First-principles data

With GW (G₀W₀@PBE), we obtain for cubic strontium titanium trioxide [Pm-3m] a computed band gap of 3.3 eV. In the lab, it shows a band gap of 3.25 eV (cubic perovskite).
Calculations on ErPtBi [F-43m] with DFT-r2SCAN yield a computed band gap of 0.0 eV.
With DFT-PBEsol, we obtain for tetragonal Al2RhRu [P4/mmm] a computed band gap of 0.0 eV.
With DFT-HSE06, we obtain for trigonal ordered AlSe0.75S0.25 [P3m1] (-0.5% biaxial strain parallel to (0001)) a computed band gap of 2.0 eV.
With optB88-vdW, we obtain for Sr2ZrPbO6 [Fm-3m] (on the lattice of Ba2ZrPbO6) a computed band gap of 2.2 eV.
With MS2, we obtain for hexagonal ordered Nb0.5Ta0.5N [P-6m2] a computed band gap of 0.0 eV.
With DFT-r2SCAN, we obtain for MgCdZnO3 [Cm] (+1.5% biaxial strain in the (001) plane) a computed band gap of 1.3 eV.
With DFT-r2SCAN, we obtain for Ti2MoAlC2 [P63mc] (at 2.5 GPa) a computed band gap of 0.0 eV.
Calculations on tetragonal tantalum(III) nitride [I41md] with GLLB-SC yield a computed band gap of 1.0 eV. When TaN (ε, hexagonal B35) is measured, the band gap is 0 eV (a metal, no gap).
Calculations on monoclinic Cd2Pb3Se5 [C2/m] (-2% biaxial strain parallel to (001)) with HSE06@PBE yield a computed band gap of 0.8 eV.
With HSE03, we obtain for Sc2AlN3 [P-3m1] (at 3 GPa) a computed band gap of 1.2 eV.
With LDA+U, we obtain for orthorhombic aluminum orthotantalate [Cmc21] (P = 5 GPa) a computed band gap of 3.0 eV.
Calculations on rhombohedral Ga3BAs4 [R3m] with PBE+D3 yield a computed band gap of 0.0 eV.
With HSE06@PBE, we obtain for a two-dimensional crystal of Zr3Cl4F2 a computed band gap of 1.7 eV.
With DFT-HSE06, we obtain for zinc-blende aluminium nitride a computed band gap of 4.6 eV. In the lab, it shows a band gap of 5.34 eV (zincblende).
With HSE03, we obtain for tetragonal AlRuLa2O6 [P4/mmm] a computed band gap of 0.0 eV.